Computed values

- double perovskite barium indium tantalate: DFT-r2SCAN mean Bader effective charge Q_B of Ba 1.59 e, mean Bader effective charge Q_B of In 1.99 e, mean Bader effective charge Q_B of Ta 2.99 e, mean Bader effective charge Q_B of O -1.36 e
- HfMn3Pd12 in P4/mmm: DFT-r2SCAN D(E_F) 0.63 per eV per atom
- In2CrVO6 in R3: r²SCAN+U mean Bader effective charge Q_B of In 1.95 e, mean Bader effective charge Q_B of Cr 1.88 e, mean Bader effective charge Q_B of V 1.97 e, mean Bader effective charge Q_B of O -1.29 e
- Sr2Pd4ZnGe3 in P-4m2: DFT-r2SCAN ρλ product along the least favorable axis 24.0 ×10⁻¹⁶ Ω m²
- Hf2MoPd in P4/mmm: DFT-r2SCAN DOS at the Fermi level (SOC included) 0.62 per eV per atom
- CsThTe2Br in P2_1/m: r²SCAN+rVV10 ΔH_f -1.6 eV atom⁻¹
- Ca2MgZn4Ga3 in P-4m2: DFT-r2SCAN D(E_F) 0.38 per eV per atom
- Na4NpSb3Te8 in R-3m: r²SCAN+rVV10 Np 6d electron count per atom (filled states) 2.0, Np 5f electron count per atom (filled states) 4.2, neptunium 5f band centre (filled states only, valence band top at zero) -0.42 eV, Sb 5s electron count per atom (filled states) 2.0, antimony 5s band centre (filled states only, valence band top at zero) -8.67 eV, Sb 5p electron count per atom (filled states) 2.6
- TlInPo2 in I4/mcm: r²SCAN+rVV10 mean Bader effective charge Q_B of Tl 0.42 e, mean Bader effective charge Q_B of In 0.64 e, mean Bader effective charge Q_B of Po -0.53 e
- LaRh4Sn in F-43m: DFT-r2SCAN minimum Rh–Rh interatomic distance 2.63 angstrom, distance between the nearest rhodium and tin atoms 3.12 angstrom, distance between the nearest lanthanum and rhodium atoms 3.13 angstrom
- KCoZrS3 in Cmcm: DFT-r2SCAN ΔE to next VB (same spin) 0.08 eV
- La2Fe2O3S2 in I4/mmm: DFT-r2SCAN C11 200 GPa, C12 85.6 GPa, C13 56.3 GPa, C33 108 GPa, C44 41.5 GPa, C66 72.5 GPa
- IrAsSe in P213: DFT-r2SCAN volume per atom 18 Å^3/atom
- Zr3Ru2Pt in P4/mmm: DFT-r2SCAN mean Bader effective charge Q_B of Zr 1.59 e, mean Bader effective charge Q_B of Ru -1.56 e, mean Bader effective charge Q_B of Pt -1.66 e
- TlHgICl2 in P2_1/m: r²SCAN+rVV10 shifted to the HSE06 gap refractive index n_b at 589 nm 2.17, refractive index at 589 nm for light polarized nearly perpendicular to the ab plane 2.22, refractive index at 589 nm in a direction 4° from the a axis 2.46
- CuNpBr6 in C2: r²SCAN+rVV10 shifted to the HSE06 gap refractive index at 589 nm in a direction 38° from the b axis 2.18, refractive index at 43° from [001] at a wavelength of 589 nm 2.29, refractive index at 589 nm in a direction 39° from the a axis 2.41
- VSb3(PO4)6 in P1: r²SCAN+U average spin moment m_s per V site including the moments it induces 2 Bohr magnetons
- SrIr2Ga3 in Cmcm: DFT-r2SCAN D(E_F) 0.35 per eV per atom
- Zr2Ti2BiSb in I4mm: DFT-r2SCAN distance between the nearest titanium and antimony atoms 2.85 angstrom, distance between the nearest titanium and bismuth atoms 2.92 angstrom, distance between the nearest zirconium and antimony atoms 2.93 angstrom
- Tl2AgInF6 in Fm-3m: DFT-r2SCAN In 5s electron count per atom (filled states) 0.4, indium 5s band centre (filled states only, valence band top at zero) -6.71 eV, In 5p electron count per atom (filled states) 0.6, indium 5p band centre (filled states only, valence band top at zero) -5.35 eV, F 2p electron count per atom (filled states) 5.6, fluorine 2p band centre (filled states only, valence band top at zero) -4.02 eV
- BaCu2SnSe4 (CBTSe) in I222: r²SCAN+rVV10 effective electron mass in the c direction 0.38 m₀, electron mass parallel to the a-axis 0.40 m₀, m_e*[010] 0.59 m₀
- Ba3Ca2Au4Zn2 in P-3m1: DFT-r2SCAN size of the Zn NMR quadrupolar coupling C_Q 23.5 MHz, highest nuclear quadrupole resonance frequency of zinc 7.06 MHz
- Ni5IrZn4 in P4/mmm: DFT-r2SCAN interband contribution to ε_2 at 3 eV 9.4, interband contribution to ε_2 at 5 eV 7.3
- Rb3In3SnO8 in R-3m: DFT-r2SCAN volume per atom 16 Å^3/atom